At the r2SCAN+rVV10 with HSE06 band edges level, tetragonal magnesium silicon arsenide (001) on cubic germanium(100), lattice match 2 (remark: this method missed its lab check) shows a valence band offset ΔEv (positive if lower in Ge) of -1.07 eV and a conduction band offset ΔEc (positive if lower in Ge) of 0.02 eV. According to HSE06 + spin-orbit coupling, Si0.21875Ge0.78125/Si0.46875Ge0.53125 on Si0.25Ge0.75(001) has a conduction band offset ΔEc (positive if lower in Si₀.₂₁₈₇₅Ge₀.₇₈₁₂₅) of -0.271 eV, a valence band offset ΔEv (positive if lower in Si₀.₄₆₈₇₅Ge₀.₅₃₁₂₅) of 0.170 eV, a calculated Eg(Si₀.₂₁₈₇₅Ge₀.₇₈₁₂₅) of 0.938 eV and a calculated Eg(Si₀.₄₆₈₇₅Ge₀.₅₃₁₂₅) of 0.836 eV. At the r2SCAN+rVV10 level, hexagonal vanadium aluminum carbide (0001) grown on orthorhombic yttrium fluoride (010) shows a minimum atom–atom distance between film and substrate of 2.05 Å and an interfacial dipole energy of 1.12 eV. At the r2SCAN+rVV10 with HSE06 band edges level, hexagonal scandium oxysulfide (0001) on rhombohedral indium monoselenide (0001) shows a valence band offset ΔEv (positive if lower in InSe) of -0.28 eV and a conduction band offset ΔEc (positive if lower in InSe) of 1.84 eV. According to DFT-r2SCAN, the Ge-on-Si(111) heterointerface has a valence band offset ΔEv (positive if lower in Si) of 0.84 eV and a conduction band offset ΔEc (positive if lower in Si) of 0.27 eV. At the r2SCAN+rVV10 level, trigonal magnesium hydroxide (0001) grown on tungsten disulfide monolayer (remark: this method missed its lab check) shows a film material's bulk static relative permittivity normal to the interface of 4.10 and a bulk-crystal electronic permittivity of the film material in the film's out-of-plane direction of 2.56. According to r2SCAN+rVV10, the palladium(111)/TaN-terminated ε-Fe2N-type ditantalum nitride (11−21) interface (remark: this method failed its lab check) has an ideal work of separation of 4.55 J/m^2, an effective work of adhesion min(W_sep, 2γ_metal) of 3.78 J/m^2 and a contact angle of 0 deg. According to r2SCAN+rVV10 with HSE06 band edges, P43212 SiO2(101) on Pnma CaSnO3(001) has a valence band offset ΔEv (positive if lower in CaSnO₃) of -0.37 eV and a conduction band offset ΔEc (positive if lower in CaSnO₃) of 3.02 eV. According to r2SCAN+rVV10, rhombohedral Bi₂GeTe₄(0001) grown on rhombohedral strontium uranate (01-12) has an ideal work of separation of 0.31 J/m^2, a minimum atom–atom distance between film and substrate of 3.09 Å and an interfacial dipole energy of -0.02 eV. According to r2SCAN+rVV10 with HSE06 band edges, rhombohedral KTbS₂(10-14) on rhombohedral thallium bismuth sulfide (10-14) (remark: 4f levels left out) has a valence band offset ΔEv (positive if lower in TlBiS₂) of -1.40 eV. At the r2SCAN+rVV10 with HSE06 band edges level, cubic cobalt disilicide (111) on a tetragonal copper aluminum diselenide (101) substrate (remark: this method failed a lab check: a barrier's change between two metals on one substrate) shows a Schottky barrier height for electrons of 1.10 eV and a Schottky barrier height for holes of 1.21 eV. According to r2SCAN with HSE06 band edges, LaZn₅ in contact with germanium(111) (remark: this method failed its lab check) has a Schottky barrier height for electrons of 0.43 eV and a Schottky barrier height for holes of 0.22 eV. According to r2SCAN+rVV10 with HSE06 band edges, cubic hafnium nitride (100) on a rhombohedral copper aluminum oxide (01-12) substrate (remark: this method failed a lab check: a barrier's change between two metals on one substrate) has a Schottky barrier height for electrons of 0.89 eV and a Schottky barrier height for holes of 2.61 eV. According to r2SCAN with HSE06 band edges, PtSn₄ in contact with aluminum nitride (0001) (remark: this method failed its lab check) has a Schottky barrier height for electrons of 3.14 eV and a Schottky barrier height for holes of 2.47 eV. At the HSE06 with r2SCAN's spin-orbit shift level, PtSeS on WSi2N4 shows a calculated Eg(WSi₂N₄) of 2.730 eV and a calculated Eg(PtSeS) of 2.111 eV. At the r2SCAN+rVV10 level, tetragonal silver orthosilicate (111) grown on trigonal SrMg₂N₂(10-11) shows an ideal work of separation of 1.49 J/m^2, a minimum atom–atom distance between film and substrate of 1.96 Å and an interfacial dipole energy of 2.33 eV. According to r2SCAN+rVV10, hexagonal beryllium oxide (10-10) grown on hexagonal barium aluminate (0001) has an ideal work of separation of 2.45 J/m^2, a minimum atom–atom distance between film and substrate of 1.63 Å and an interfacial dipole energy of 1.32 eV. At the r2SCAN+rVV10 level, monoclinic vanadium pentoxide (001) grown on rhombohedral chromium germanium telluride (0001) shows an ideal work of separation of 0.29 J/m^2, a minimum atom–atom distance between film and substrate of 2.96 Å and an interfacial dipole energy of 2.00 eV. According to r2SCAN+rVV10 with HSE06 band edges, cubic scandium arsenide (100) on a rhombohedral KPrS₂(10-14) substrate (remark: this method failed a lab check: a barrier's change between two metals on one substrate; 4f levels left out) has a Schottky barrier height for electrons of 1.21 eV and a Schottky barrier height for holes of 1.87 eV. At the r2SCAN with HSE06 band edges level, HfNi₂Ga in contact with AlGaAs₂(110) (remark: this method failed its lab check) shows a Schottky barrier height for electrons of 0.72 eV and a Schottky barrier height for holes of 1.02 eV. At the DFT-r2SCAN level, Si_Ga at the Au(001)/β-Ga₂O₃(100) interface (2.83×10¹⁴ atoms/cm²) (remark: a lone dopant may differ; an idealized interface; this method failed its lab check on Si and Ge) shows a segregation energy from bulk β-Ga₂O₃ of -0.72 eV. According to DFT-r2SCAN, alumina covered by largely disordered BaLu, with 7 interfacial O atoms per nm² (remark: a learned potential made the glass; this method failed its lab check) has an effective work function of the metal on the dielectric of 2.938 eV. At the r2SCAN+rVV10 level, cubic LaZn(100) grown on cubic calcium oxide (100) (remark: this method failed a lab check: work of separation) shows an ideal work of separation of 1.00 J/m^2. At the DFT-HSE06 level, Te-for-Ge/Si substitution at the PtSi(110)/Si₀.₅Ge₀.₅(111) heterointerface (1.25×10¹⁴ atoms/cm²) (remark: a nearly equal site gives another shift; the Fermi level reaches a band edge; a lone dopant may differ; an idealized interface; the same calculation in r2SCAN failed its lab check) shows an electron Schottky barrier height of 0.30 eV and a p-type Schottky barrier height of 0.62 eV. According to r2SCAN+rVV10, tetragonal silver aluminum telluride (101) grown on monoclinic Ba₂Bi₂O₅(10-1) has an ideal work of separation of 0.53 J/m^2, a minimum atom–atom distance between film and substrate of 1.74 Å and an interfacial dipole energy of 1.19 eV. At the r2SCAN+rVV10 level, tetragonal diplatinum silicide (101) grown on monoclinic zinc metasilicate (110) shows a minimum atom–atom distance between film and substrate of 1.71 Å and an interfacial dipole energy of -0.93 eV. According to r2SCAN+rVV10, the In2Se3-tet/MgAl₂Se₄ vdW heterojunction has an Eb of 11.54 meV Å⁻², an interlayer spacing of 3.567 Å and an interface dipole potential step of 0.039 eV. According to r2SCAN+rVV10 with HSE06 band edges, Pnma Sb2S3(100) on Pna21 ZnGeN2(010) has a valence band offset ΔEv (positive if lower in ZnGeN₂) of 1.05 eV and a conduction band offset ΔEc (positive if lower in ZnGeN₂) of -0.43 eV. At the r2SCAN with HSE06 band edges level, scandium monosilicide in contact with silicon(001), with Hf segregated at the interface (remark: this method failed its lab check) shows a Schottky barrier height for electrons of 0.29 eV and a Schottky barrier height for holes of 0.83 eV. At the r2SCAN+rVV10 level, hexagonal Ti₂AlN(0001) grown on rhombohedral barium titanate (11-20) (remark: this method failed a lab check: work of separation) shows an ideal work of separation of 2.61 J/m^2. According to r2SCAN+rVV10 with HSE06 band edges, Pna21 MgGeN2(100) on I41/amd TbAsO4(110) (remark: 4f levels left out) has a valence band offset ΔEv (positive if lower in TbAsO₄) of 1.65 eV and a conduction band offset ΔEc (positive if lower in TbAsO₄) of -0.19 eV. According to r2SCAN+rVV10, cubic TiRu(110) grown on cubic lanthanum zirconate (110) has a minimum atom–atom distance between film and substrate of 1.99 Å and an interfacial dipole energy of 1.94 eV.